Q: What does HSE06@PBE give for the (010) surface of Ge5Si in Imm2 (6.0 Å film, hydrogen-capped)?
A: The theoretical bandgap energy is 1.9 eV.

Q: What does DFT-HSE06 give for Ga6P2As3Sb in Cm, No. 8?
A: The theoretical bandgap energy is 0.9 eV.

Q: What does DFT-r2SCAN give for the (010) surface of HfWO4 in Cmmm (13.9 Å film)?
A: The theoretical bandgap energy is 0.0 eV.

Q: What does HSE06@PBE give for CaBe2As2 in P-3m1?
A: The theoretical bandgap energy is 1.4 eV.